Calculated properties

Formula	Case	Method	Result
P21/c monoclinic phase of HfO2 with Sc dopants on 12.5% of cation sites and W co-dopants on 6.25%	stress-free, one quasi-random Hf26Sc4W2O64 cell	r²SCAN+rVV10	mean qB(Sc) 2.13 e; mean qB(Hf) 2.72 e; mean qB(W) 3.13 e; mean qB(O) -1.34 e
Sc-doped antipolar orthorhombic Pbca HfO2 with 6.25% Sc on the cation sites and 1.56% charge-compensating O vacancies on the O sites	clamped to the polar phase's (001) plane at +1% biaxial strain, in its own lowest orientation, one quasi-random Hf30Sc2O63 cell	r²SCAN+rVV10	mean qB(Sc) 2.12 e; mean qB(Hf) 2.73 e; mean qB(O) -1.37 e